Simulation summary

crystal  symmetry  method  formation energy [eV/atom]
nickel iron niobium oxide (Ni2FeNbO6)  R3, no. 146  r²SCAN+U  -1.96